DFT results

compound; symmetry; case; theory; remark; net spin moment [μ_B/atom]
LMP; Fdd2; -; GGA-PBE; not the ground state; 0.71
Cr1 P1 Se4; -; 2D sheet; GGA-PBE; -; 0.50